Computed values

According to r²SCAN+rVV10//rev-vdW-DF2, the reaction Al(iPr-amd)(CH3)2* → Al(iPr-amd)(CH3)* + CH3* on Al/Cu-terminated θ-CuAl2(101) (iPr-amd: N,N'-diisopropylacetamidinate) (remark: this method puts whole depositions too far uphill) has a reaction energy (each species adsorbed separately) of -0.75 eV.

At the RPBE//r²SCAN+rVV10 level, the etch step (*NH)2(*O)Si(OH) + HF(g) + NH3(g) → (*NH)2(*O)SiF + H2O(g) + NH3(g) (HF replacing OH, with NH3 as the proton's relay) on NH₂/OH/NH-terminated a-Si₂N₂O (1.7, 3.4 and 3.4 groups/nm², respectively) (Si site with initial bond lengths Si-O 1.62, 1.66 Å and Si-N 1.70, 1.73 Å, breaking the 1.62 Å bond, 1.18 nm² cell) (remark: not checked against measurements; its edge-sharing tetrahedra may be unusually reactive; one patch of a glass that a learned potential made; one site of one small amorphous model; the surface is metastable, as it has a lower form) shows a reaction energy (from the separated reactants to the separated products) of -0.38 eV, a reaction energy (from the separated reactants to the adsorbed products, before desorption) of -0.38 eV and a desorption energy of both gaseous products of 0.01 eV.

At the r²SCAN+rVV10 level, the short-circuited W(110)/Pca2_1-Hf₀.₅Zr₀.₅O₂(001)/W(110) heterostructure (8 cation planes thick, ordered alloy, bcc W strained to fit the film, abrupt single-domain model, polarization counted from cubic fluorite, with Sr in place of all the outermost cations and 1 O removed for each outermost cation at its top interface, polarized toward the top interface) (remark: the same calculation in HSE06 missed its lab check; the film became distorted at an interface) shows an electron barrier (interface that the polarization points away from) of 1.89 eV, an electron barrier (interface that the polarization points toward) of 2.55 eV, a hole barrier (interface that the polarization points away from) of 2.75 eV and a hole barrier (interface that the polarization points toward) of 2.10 eV.

According to PBEsol ΔSCF on r²SCAN+rVV10 geometries, a surface Al atom (bonded to F and 3 N; 1.7 Å below the adsorbate-free surface's top heavy atom; one of 3 alike) beside intact adsorbed SiMe3Cl on F-covered AlN(0001) (3 F per 4 topmost Al) (areal coverage of 1.00 per square nanometer) (remark: its lab check passed, but had no case like this; the slab has an unscreened polarization field; the slab's own field lowers the top's lines by roughly 0.55 eV against the substrate's; at best metastable, as a reacted form is lower; a bond of the surface opens) has a core-level Al 2p3/2 binding-energy shift (relative to the substrate's own line) of -0.32 eV.

At the HSE06 level, the La-Y pair (La_Zr–Y_Zr) in zirconium(IV) silicate (ZrSiO₄) in I4₁/amd (charge 0, spin 1, about C1 symmetry, nucleus: Zr with 8 O at 2.05 to 2.30 Å, 2.12 Å from the atom with the most spin) (remark: the defect's images may have set the spin's place; the isotropic part lacks core polarization) shows an axial ⁹¹Zr hyperfine coupling b (A∥ = a + 2b) of 0.24 MHz.

At the rev-vdW-DF2 level, Si₂Cl₆* dissociation to 2 SiCl₃* on the Si termination of NbSi₂(10-12), precovered with 3.9 Si per nm² (surface cell area 1.53 nm²) (remark: this method missed its lab check on clean surfaces' barriers; the surface itself rearranges; the search may have missed a lower arrangement of the layer; DFT didn't follow the whole path) shows a reverse activation barrier from the separately adsorbed products of 1.98 eV.

According to PBEsol, Si hopping between interstitial positions in zinc-blende aluminium arsenide (path: the lowest for long-range travel, charge +2) (remark: not checked against measurements) has a migration barrier of 1.42 eV, a migration volume (positive if pressure raises the barrier) of 7.6 Å³, a slope of the migration barrier with tensile biaxial strain in the (001) plane of -34 meV/%, a slope of the migration barrier with tensile strain under uniaxial stress along [110] (minimum over orientations) of -46 meV/% and a slope of the migration barrier with tensile strain under uniaxial stress along [110] (maximum over orientations) of 12 meV/%.

According to HSE06 (partly with r²SCAN force constants) + T-matrix and Boltzmann transport, a Se dopant on an O site (Se_O) in corundum (aluminum(III) oxide) (charge state +4, off-site Se (interstitial–vacancy-like), free-carrier scattering neglected, defect concentration 1×10²⁰ cm⁻³) (remark: the same calculation in r2SCAN missed its lab check on dopants that give free carriers) has a mean phonon-defect scattering rate from the mass change alone (2 THz) of 0.47 ns⁻¹, a mean phonon-defect scattering rate from the mass change alone (3 THz) of 3.3 ns⁻¹, a mean phonon-defect scattering rate from the mass change alone (4 THz) of 19 ns⁻¹, a mean phonon-defect scattering rate from the mass change alone (6 THz) of 140 ns⁻¹, a mean phonon-defect scattering rate from the mass change alone (8 THz) of 68 ns⁻¹ and a mean phonon-defect scattering rate from the mass change alone (12 THz) of 30 ns⁻¹.

At the PBEsol on rescaled r²SCAN geometries level, a B interstitial defect (Bᵢ) in AlTi₂N in P6₃/mmc (in equilibrium with B₂H₆ and H₂ at 1 bar each, compound phases excluded) (remark: not checked against measurements) shows a log10 of the solubility in B atoms per host atom (100 °C) of -6.6.

At the rev-vdW-DF2 level, SiH₃SiH₂ on Si-precovered (14.8 nm⁻²), Si-terminated Mo₃Si(110) (surface cell area 1.35 nm²) (remark: this method missed its lab check on clean surfaces; an adsorbate has partly split; the layer has a lower arrangement that the search missed) shows a change in adsorption energy from the clean surface (positive if weaker) of 1.25 eV.

According to HSE06, a Co dopant on a La site (Co_La) in hexagonal lanthanum sesquioxide (charge 0, spin 2, about Cs symmetry, nucleus: La with 7 O at 2.37 to 2.83 Å, 3.95 Å from the atom with the most spin, mean of 2 alike) (remark: hardly checked against measurements for such a metal; the isotropic part lacks core polarization) has a principal ¹³⁹La hyperfine value (smallest in size) of 3.23 MHz, a principal ¹³⁹La hyperfine value (middle in size) of 3.53 MHz and a principal ¹³⁹La hyperfine value (largest in size) of 5.37 MHz.

At the HSE06 on r²SCAN geometries level, an O atom (bonded to 4 Zn; 3.19 Å from the defect) at an O vacancy holding one H (charge +1; as H on metal; the missing O was bonded to 1 In and 2 Zn; nearest metals Zn at 1.7 Å, Zn at 1.9 Å, In at 2.2 Å, Zn at 3.3 Å and Zn at 3.5 Å) in amorphous In-Zn mixed oxide with a molar In-to-Zn ratio of 1:1 (remark: such values missed their lab check; a learned potential made the glass) shows a quadrupole coupling C_Q of ¹⁷O of -2.47 MHz.

At the r2SCAN level, zinc blende AlN co-doped with 8.33% B and 8.33% Y on the cation sites (no applied stress, one SQS realization with cell contents Al₄₀B₄Y₄N₄₈) (remark: the same calculation in HSE06 missed its lab check) shows a theoretical band gap (counting any defect levels) of 3.30 eV.

According to harmonic transition-state theory on r²SCAN+rVV10//rev-vdW-DF2, the reaction Ni(EtCp)2* → Ni(cyclo[C(CHCH3)CHCHCHCH])(EtCp)* + H* on Ni/Si-terminated NiSi(111) precovered with 1.3 (EtCp) per nm² (surface cell area 1.54 nm²) (remark: the same calculation in rev-vdW-DF2 missed its lab check on clean surfaces' barriers) has a log10 of the forward rate constant in s⁻¹ (200 °C) of 5.8, a log10 of the forward rate constant in s⁻¹ (300 °C) of 7.3, a log10 of the forward rate constant in s⁻¹ (400 °C) of 8.3 and a log10 of the backward rate constant in s⁻¹ (300 °C, per site at unit coverages) of -3.8.

At the ωB97M-V/C-PCM//B3LYP-D4 level, Ge–Ge bond rupture on HF₂⁻ attack in aqueous medium (germanium represented by the cluster Ge(GeH₃)(OH)₂–GeH₃) (microsolvated by 6 extra waters, 1 mol/L etchant, associative route) (remark: this method missed its lab check; in ωB97M-V/SMD it lies below a neighboring minimum, so is no barrier from that side) shows a Gibbs energy of the third transition state relative to the separated reactants (H transfer, 25 °C) of 108.3 kJ/mol.

According to ωB97M-V/SMD//B3LYP-D4 with no outer waters, the aqueous species Mn(C₃H₄N₂)₂(H₂O)₄²⁺ (octahedral, sextet, ligand bound by 2 ring N, protonated at ring N ×2; ligand, in any protonation state: imidazole) has an intrinsic atomic orbital charge on Mn of 1.44 e, a mean intrinsic atomic orbital charge per imidazole ligand of 0.12 e, a mean intrinsic atomic orbital charge per water ligand of 0.08 e, an intrinsic atomic orbital charge on the most positive H of 0.431 e and a spin population on Mn of 4.80.